formula; space group; functional; computed energy gap [eV]
monoclinic Mn2ZnO3; #9; DFT-r2SCAN; 0.54